Computed values

We ran harmonic transition-state theory on RPBE//rev-vdW-DF2 on CH₃CH(CH₃)OH* decomposition to CH₃CH(CH₂)OH* and H* on the (0001) face of ruthenium carrying 2.5 acetylacetonate groups per square nanometer (1.59 nm² cell, acac: acetylacetonate) (remark: may be too fast, as any rise to the separated fragments isn't counted; the reactant is unbound in this method, so this means little) and found that its log10 of the forward rate coefficient in s⁻¹ at 200 °C is 3.0, its log10 of the forward rate coefficient in s⁻¹ at 300 °C is 4.7 and its log10 of the forward rate coefficient in s⁻¹ at 400 °C is 5.8.
When ZrO₂ (Pca2₁) ((101) film at +1% biaxial strain, uniform polarization reversal with the polar and spacer layers swapping roles) is calculated with r2SCAN+rVV10 (remark: this method missed its lab check; another path to the same state is lower; real films switch at far lower fields), the intrinsic Ec from the steepest slope of the path (forward) is 14.6 MV/cm and the theoretical intrinsic coercivity from the steepest slope of the polarization-reversal path, backward is 14.6 MV/cm.
When gaseous Zr(O)H2 (name: dihydridooxozirconium) is calculated with binary-encounter-Bethe (BEB) theory on G0W0 levels//ωB97X-D3(BJ) (remark: not checked against measurements), the Maxwell-averaged electron ionisation rate coefficient ⟨σv⟩ at Te = 2 eV is 2.8e-16 m³/s, the Maxwell-averaged electron ionisation rate coefficient ⟨σv⟩ at Te = 3 eV is 2.3e-15 m³/s, the Maxwell-averaged electron ionisation rate coefficient ⟨σv⟩ at Te = 5 eV is 1.4e-14 m³/s and the Maxwell-averaged electron ionisation rate coefficient ⟨σv⟩ at Te = 10 eV is 6.3e-14 m³/s.
We ran LAK on r2SCAN geometries on an O atom (bonded to 3 Ga; 2.98 Å from the defect) at interstitial H (charge -1; as H on metal; nearest metals Ga at 1.6 Å, Ga at 2.5 Å, Ga at 3.0 Å, Ga at 3.2 Å and Ga at 3.3 Å) in Ga₂O₃ (amorphous) (remark: such values missed their lab check; a learned potential made the glass; usually not the lowest form at this charge; includes a lasting rearrangement of the glass) and found that its NQCC C_Q for ¹⁷O is 5.05 MHz.
When anatase TiO₂ (I41/amd) with a 3.12% H fraction on the O sublattice (1.8×10²¹ cm⁻³) (periodic array of neutral dopants, at the undoped r2SCAN lattice, no spin-orbit coupling) is calculated with r2SCAN (remark: the same calculation in HSE06 missed its lab check; the Fermi level is uncertain), the EF − EV is 3.135 eV.
When a near-interface V_O for SiO₂ on polar 4H-SiC faces, model 3 (0.6 Å into the amorphous SiO2 from interface 2, the C face, (000-1), of 4H-SiC against SiO2, total charge +1, reaction: among the atoms of Si-H-C, a step that breaks C-H and Si-H and forms C-Si and O-H) is calculated with r2SCAN + harmonic transition-state theory (remark: one path at one site in one model; a more direct path may be much lower; the reactants have a lower arrangement; only H's modes are counted; no tunnelling; not checked against measurements), the KIE (kH/kD) of the forward reaction at 125 °C is 3.0 and the KIE (kH/kD) of the forward reaction at 400 °C is 2.0.
We ran r2SCAN on HSE06 geometries on vanadium at the Hf position in m-HfO₂ (charge -2, spin 3/2, about C1 symmetry, nucleus: O with 2 Hf at 1.98 to 2.06 Å and 1 V at 2.15 Å, 2.15 Å from the atom with the most spin) and found that its electric quadrupole interaction constant eQV_zz/h of O-17 is -0.79 MHz and its atomic spin population (Voronoi partitioning) is 0.033 electrons.
When Cr at the La position in hexagonal La₂O₃ [#164] (net spin 3 μB at charge 0 and 4 μB at charge -1) is calculated with HSE06 (remark: such energies were too low in their lab check), the Eem^vert (e⁻ capture, initial q = 0) is 0.39 eV and the E_abs for electron photoemission to the conduction band from q = -1 (vertical) is 4.01 eV.
When CdS:In (wurtzite, P6₃mc) with In replacing 1.39% of the Cd atoms (2.8×10²⁰ cm⁻³) (periodic array of neutral dopants, at the undoped r2SCAN+rVV10 lattice, no spin-orbit coupling) is calculated with LAK on r2SCAN geometries (remark: the same calculation in HSE06 missed its lab check), the EF − EV is 2.577 eV, the energy upshift ΔE of the fundamental absorption edge is 0.664 eV, the electron conductivity effective mass is 0.325 mₑ and the bare plasma energy is 1.08 eV.
We ran HSE06 on an As dangling bond backed by one each of Al, Ga and In, with an S atom added, near the interface of Al₂O₃ on As-terminated In₀.₅Ga₀.₅As(001) (0.8 Å into the In0.5Ga0.5As from interface 2, the lower As-terminated (001) face of In0.5Ga0.5As against Al2O3) (remark: one site in one model; the defect moves or rebonds away from this site; the site was built around H, so may be tight; a lower structure may be missing; the passivant also bonds to other atoms; not checked against measurements) and found that its dissociation energy for release of a free S atom, defect charge q = +1 in both initial and final states is 2.74 eV and its energy cost of removing the bound S as a free atom with the Fermi energy at the valence band edge Ev of In₀.₅Ga₀.₅As is 2.83 eV.
We ran LDA on r2SCAN+rVV10 geometries on a free-standing wurtzite (P6_3mc) AlN(0001) slab with 7 cation layers (2×2 cell, with 3 × (OH⁻ added on the positive face and H⁺ added on the negative face), doped with 1 Sc for Al per 33 Å² cell, dopants in the middle layers) (remark: not checked against measurements) and found that its solution energy (taking up rock-salt ScN and giving off wurtzite AlN) is 1.384 eV per Sc.
We ran r2SCAN on an O atom (bonded to 3 In and 1 Zn; 3.11 Å from the defect) at interstitial H (charge -1; as H on metal; nearest metals Zn at 1.6 Å, Zn at 2.4 Å, In at 2.7 Å, In at 3.3 Å and In at 3.4 Å) in amorphous In-Zn oxide (In:Zn = 2:1) (remark: such values missed their lab check; a learned potential made the glass; usually not the lowest form at this charge) and found that its NQCC C_Q for ¹⁷O is 2.78 MHz and its asymmetry ηQ of the quadrupole coupling tensor is 0.21.